Calculated properties

Formula  Symmetry  Case  Functional  Remark  Result
amorphous In-Ga oxide (In:Ga = 2:1)  -  O atom (bonded to 3 In; 3.65 Å from the defect) at an O vacancy (charge +2; the missing O was bonded to 2 In and 1 Ga; nearest metals Ga at 2.0 Å, In at 2.0 Å, In at 2.5 Å, In at 3.4 Å and In at 3.4 Å)  HSE06 on r²SCAN geometries  such values missed their lab check; a learned potential made the glass  quadrupole coupling C_Q of ¹⁷O 5.90 MHz
3C-GaP  -  Si_Ga-Vac_Ga pair, charge 0, spin 1, about Cs symmetry, nucleus: P with 4 Ga at 2.36 to 2.38 Å, 3.84 Å from the atom with the most spin, mean of 2 alike  r²SCAN on HSE06 geometries  the isotropic part lacks core polarization  isotropic ³¹P hyperfine coupling a 21.9 MHz; axial ³¹P hyperfine coupling b (A∥ = a + 2b) 9.19 MHz
BN  F-43m, no. 216  Si_B-Vac_B pair, charge -1, spin 1/2, about Cs symmetry, nucleus: N with 4 B at 1.56 to 1.59 Å, 2.43 Å from the atom with the most spin  r²SCAN on HSE06 geometries  -  quadrupole coupling eQVzz/h of ¹⁴N 0.13 MHz; net spin on the atom (in its Voronoi cell) 0.043 electrons
2H-AlN  -  Vac_Al-Vac_N pair, spin magnetic moments of 0 and 1 μB in charge states 0 and -1, respectively  DFT-r2SCAN  a lower electronic state was found; such values missed their lab check  emission width at 0 K (electron capture at charge 0) 0.55 eV; emission width at 0 K (hole capture at charge -1) 0.41 eV
wurtzite GaN  -  Be_Ga-Mn_Ga pair, charge +1, spin 1, about Cs symmetry, nucleus: Mn with 4 N at 1.72 to 1.84 Å, part of the defect and with the most spin  PBEsol on HSE06 geometries  not checked against measurements  quadrupole coupling eQVzz/h of ⁵⁵Mn -14.1 MHz
gaseous GaMe2(nBu)  -  name: butyldimethylgallium  G0W0@ωB97X-D3(BJ)//ωB97X-D3(BJ)  not checked against measurements  binding energy of occupied level 8 (counted from the highest, with levels of like energy grouped) 13.9 eV; binding energy of occupied level 9 (counted from the highest, with levels of like energy grouped) 14.6 eV; binding energy of occupied level 10 (counted from the highest, with levels of like energy grouped) 15.8 eV; binding energy of occupied level 11 (counted from the highest, with levels of like energy grouped) 18.8 eV; binding energy of occupied level 12 (counted from the highest, with levels of like energy grouped) 20.8 eV; binding energy of occupied level 13 (counted from the highest, with levels of like energy grouped) 21.4 eV
gas-phase conversion of Ta(CH3)3Cl2 to Ta(CH3CH2O)(CH3)3Cl via protonolysis by CH3CH2OH with release of HCl  -  -  ωB97X-D3(BJ)  -  reaction entropy at 298 K and 1 bar -11.0 J/(mol K); zero-point contribution to the reaction enthalpy -9.8 kJ/mol
RuAl  Pm-3m, no. 221  Sb_Ru defect, chemical potentials bounded by the elemental phases or spontaneous vacancy formation, competing compounds not considered  optB86b-vdW on r²SCAN geometries  not checked against measurements; may not be converged with the cell's size  solution energy (Ru-rich, Sb from bulk Sb) 1.60 eV; solution energy (Al-rich, Sb from bulk Sb) 0.34 eV
amorphous In-Zn oxide (In:Zn = 2:1)  -  Zn atom (bonded to 4 O; 2.83 Å from the defect) at an O vacancy (charge +2; the missing O was bonded to 3 In; nearest metals In at 2.4 Å, In at 2.5 Å, Zn at 2.8 Å, In at 3.2 Å and In at 3.4 Å)  DFT-r2SCAN  such values missed their lab check; a learned potential made the glass  quadrupole coupling C_Q of ⁶⁷Zn -15.1 MHz; field-gradient asymmetry η 0.24
Ga-Zn-O in the amorphous phase (Ga:Zn at. ratio 1:5)  -  O atom (bonded to 4 Zn; 1.68 Å from the defect) at interstitial H (charge +1; as a hydroxyl; nearest metals Zn at 2.3 Å, Zn at 2.4 Å, Zn at 2.4 Å, Ga at 2.6 Å and Zn at 3.1 Å)  DFT-r2SCAN  not checked against measurements; a learned potential made the glass; includes a lasting rearrangement of the glass; without the cell's charged background, about 0.2 eV higher per unit of positive charge; with the core hole its sign may differ  initial-state O 1s binding-energy shift (relative to its element's mean in the defect-free film) 0.10 eV; initial-state O 1s binding-energy shift (relative to the same atom without the defect) 0.64 eV
amorphous Al2O3 on β-Ga2O3(-201)  -  O atom (bonded to 1 Al at 1.99 Å and 3 Ga at 2.02 to 2.06 Å; 2.6 Å from the defect's centre; 1.2 Å into the β-Ga2O3 from the interface) at an O vacancy (charge 0; 3.1 Å into the β-Ga2O3 from the interface) in a stack  HSE06 ΔSCF  atoms' shifts narrowly missed their lab check; one small model of the interface; the glass has partly ordered  core-level O 1s binding-energy shift (relative to the mean line inside the β-Ga2O3 without the defect) -0.04 eV
Si(100)-(2×1) with the dangling bond of each dimer atom saturated by H  -  band of the symmetric Ru-C stretch of CH bonded to two C and Ru (mixed with the motion of the slab's own bonds; one mode per cell) at the reacting site after the step Si-H* + Ru(EtCp)(dmpd) → Si-Ru(EtCp)* + Hdmpd (dmpd = 2,4-dimethylpentadienyl), lateral cell size 1.2 nm²  r²SCAN+rVV10  not checked against measurements; the product may have lower forms; less sure, as it couples to atoms that were held  infrared intensity (per cell, field normal to the surface) 2.3 km/mol
the gas-phase abstraction Ta(CH3)3Cl2 + CF3 → Ta(CH2)(CH3)2Cl2 + CHF3  -  -  transition-state theory with Eckart tunneling on PBE0-D3(BJ)//ωB97X-D3(BJ)  not checked against measurements  log10 of the rate constant in cm³ molecule⁻¹ s⁻¹ (100 °C, high-pressure limit) -16.1; log10 of the rate constant in cm³ molecule⁻¹ s⁻¹ (200 °C, high-pressure limit) -15.7; log10 of the rate constant in cm³ molecule⁻¹ s⁻¹ (300 °C, high-pressure limit) -15.4; log10 of the rate constant in cm³ molecule⁻¹ s⁻¹ (400 °C, high-pressure limit) -15.2
elementary step SiHCl3* → SiHCl2* + Cl* on the Si termination of NbSi2(10-12) at 16.9 nm⁻² Nb precoverage  -  simulation cell of 1.53 nm² in the surface plane  harmonic transition-state theory on RPBE//rev-vdW-DF2  the surface itself rearranges; counts from the reactant's rearranged layer; the layer is metastable; the path may rise further; only an estimate, as no saddle converged; may be too fast, as any rise to the separated fragments isn't counted; a reactant or product has no intact minimum  log10 of the reaction probability per collision from the gas (300 °C) -6.1
Y-P co-doped m-HfO2 (P21/c), 3.12 cat% Y and 3.12 cat% P  -  σ = 0, single SQS configuration, Hf30YPO64  r²SCAN+rVV10  not checked against measurements  energy relative to the polar Pca21 phase -36.4 meV per formula unit
hydroxylated wurtzite ZnO(0001) (5.6 bridging OH/nm²)  -  surface O atom (bonded to H and 2 Zn; accepting an H bond from O; 0.3 Å above the adsorbate-free surface's top heavy atom) beside reacted HCl (split into Cl (on Zn) and H (on O)), coverage 0.92 × 10¹⁴ cm⁻²  r²SCAN ΔSCF on r²SCAN+rVV10 geometries  its lab check passed, but had no case like this; the slab has an unscreened polarization field; the slab's own field lowers the top's lines by roughly 0.2 eV against the substrate's; other products may be lower  core-level O 1s binding energy (from the vacuum level of the adsorbate-free surface, calibrated to one measured line) 534.73 eV; core-level O 1s binding-energy shift (relative to the substrate's own line) 1.46 eV; initial-state part of the O 1s shift (relative to the substrate's own line) 0.32 eV
monoclinic HfO2  P21/c, no. 14  Nb_Hf-O_i pair, charge -2, spin 1/2, about C1 symmetry, nucleus: Hf with 7 O at 2.04 to 2.24 Å, 4.14 Å from the atom with the most spin  DFT-HSE06  hardly checked against measurements for such a metal; the isotropic part lacks core polarization  principal ¹⁷⁷Hf hyperfine value (smallest in size) 3.57 MHz; principal ¹⁷⁷Hf hyperfine value (middle in size) 3.62 MHz; principal ¹⁷⁷Hf hyperfine value (largest in size) 4.67 MHz
amorphous La2O3 with one added Mo atom  -  +1 charge state, average over supercells  DFT-r2SCAN  a learned potential made the glass  Bader charge of Mo (at the start of migration) 0.98 e; net spin moment (at the start of migration) 3 μB; distance from Mo to its nearest atom (at the start of migration) 2.10 Å; strain energy of the glass (at the start of migration) 1.06 eV
Re-for-Ti substitution in amorphous Ti38B25N37  -  unweighted average over sites  DFT-r2SCAN  not checked against measurements; a learned potential made the glass; sites were chosen for an easy hop of the host's atom  binding energy to a neighbouring Ti vacancy (positive if they attract) -0.17 eV
4H-SiC  -  complex formed by chlorine substituting for carbon and vanadium substituting for silicon, 4H polytype, charge -1, spin 3/2, on the hexagonal site of C and the hexagonal site of Si, about Cs symmetry, nucleus: C with 4 Si at 1.87 to 1.89 Å, 3.3 Å from the atom with the most spin  DFT-HSE06  -  isotropic ¹³C hyperfine coupling a 6.22 MHz; axial ¹³C hyperfine coupling b (A∥ = a + 2b) 1.09 MHz; net spin on the atom (in its Voronoi cell) 0.029 electrons; net s spin on the atom (in its PAW sphere) 0.003 electrons; net p spin on the atom (in its PAW sphere) 0.009 electrons
DB_As (back bonds to two Ga) near the interface between Al2O3 and (001)-oriented GaAs with As termination  -  0.7 Å into the GaAs from interface 1, the upper As-terminated (001) face of GaAs against Al2O3, total charge 0, reaction: among the atoms of As-H + H2O, a step that breaks As-H and O-H and forms As-As, Al-O and H-H  HISS + transition-state theory with a kT/h prefactor  one path at one site in one model; a more direct path may be much lower; not checked against measurements  log10 of the zero-point-corrected forward rate per second (at 125 °C) 7.8; log10 of the zero-point-corrected forward rate per second (at 400 °C) 10.1; log10 of the zero-point-corrected reverse rate per second (at 125 °C) -1.4; log10 of the zero-point-corrected reverse rate per second (at 400 °C) 4.7
bare Ir(111) surface  -  band of the Ir-C stretch of CH2 bonded to C and Ir (mixed with the skeletal bend at CH bonded to two C, Ir and Pt; skeletal bend at C bonded to three C and Pt; one mode per cell) at the reacting site after the step Pt(MeCp)Me3 → C9H15Pt* + H* (Pt(MeCp)Me3 dissociates at a C-H bond of the ring's methyl), lateral cell size 1.0 nm²  DFT-PBEsol  the product may have lower forms  mean length of the stretching bonds 2.120 Å
ZnInGaO4  R3m  Ag on Zn's site, ordered model, charge +1, no free-carrier scattering, 1e20 defects/cm³  PBEsol (partly with r²SCAN force constants) + T-matrix and Boltzmann transport  the same calculation in r2SCAN missed its lab check on dopants that give free carriers; the defect's scattering is probably a little low; the real, disordered material conducts heat much less well  lattice thermal conductivity at 300 K (perpendicular to c) 19.2 W/(m K); lattice thermal conductivity at 300 K (along c) 14.4 W/(m K)
α-Al2O3  -  Ga_Al-Vac_Al pair, charge -2, spin 1/2, about C1 symmetry, nucleus: Al with 6 O at 1.86 to 1.94 Å, 1.89 Å from the atom with the most spin  DD-PBE0 on HSE06 geometries  -  quadrupole coupling eQVzz/h of ²⁷Al -3.65 MHz; net spin on the atom (in its Voronoi cell) -0.005 electrons